A (001)-oriented slab of In2PdZr (about 10 Å thick (on the ordered crystal's own axes), with Al for the outermost In) was studied in HSE, where its theoretical bandgap energy equals 0.0 eV.
Within PET-OMat-S (machine-learned potential), Bi3Mg8Pt2 in Cmmm, no. 65 (remark: without LO-TO splitting) is found to have a maximum zone-center phonon frequency (no LO-TO splitting) of 284 cm^-1.
A (110) slab of C3O2Ti6 in C2/m, no. 12 (4.3 Å film) was studied in TM (remark: doubtful: it includes the strain energy of another functional's geometry), where its γ_surf equals 3.0 J m-2.
A (010) slab of NaNiO2 (sodium nickel oxide) in P21/c, no. 14 (13.5 Å film) was studied in GGA-PBEsol, where its E_vac − E_VBM equals 3.7 eV.
A neutral native Ge interstitial in Ge5La8Sn in I-4, no. 82 (28-atom cell, from the pure elements) was studied in SevenNet-0 (machine-learned potential), where its formation energy equals 0.2 eV.
Ti on the W site (site 1 of 2) in Mo2P7Ta3W2 in P3m1, no. 156 (1 in 6) was studied in r²SCAN, where its unit cell dimension a equals 3.271 Å, its cell parameter along the c axis equals 22.70 Å, its average distance from the dopant site to its 6 nearest neighbors equals 2.468 Å and its per-atom volume change ΔV/V_0 equals 0.179 %.
SSbSc4SeTe in P2/m, no. 10 was studied in r²SCAN, where its volume equals 22 A^3/atom.
Pt substituting for Co (3-fold site) in Co5B2Si in Fmmm (1 in 20) was studied in GGA-PBEsol, where its electronic density of states near the Fermi level (within about 0.4 eV) equals 0.956 states/eV per atom, its spin polarization around the Fermi energy equals -22.69 %, its total magnetic moment per cell equals 6.58 Bohr magnetons and its largest atomic spin magnetic moment equals 0.684 Bohr magnetons.